First-principles data

## Ag2PdS2 [Cmc21]
r2SCAN+rVV10 results
volume per atom: 18 Å³/atom